Crystal & Symmetry & Case & Theory & Remark & Smallest-magnitude principal value of the ²⁷Al hyperfine tensor [MHz] & Intermediate-magnitude principal component of A(²⁷Al) [MHz] & Principal ²⁷Al hyperfine coupling of largest magnitude [MHz] \\
\hline
wurtzite AlN & P63mc & Hf on Al's site next to interstitial N, charge +1, spin 1/2, about C1 symmetry, nucleus: Al with 4 N at 1.86 to 1.93 Å, 2.35 Å from the atom with the most spin & HSE06 hybrid DFT & the isotropic part lacks core polarization & 16.9 & 17.4 & 30.7 \\
α-Al2O3 & - & Cr substituting for Al, charge -1, spin 2, about C1 symmetry, nucleus: Al with 6 O at 1.86 to 1.99 Å, 3.46 Å from the atom with the most spin & HSE06 hybrid DFT & the isotropic part lacks core polarization & 2.12 & 2.16 & 3.90 \\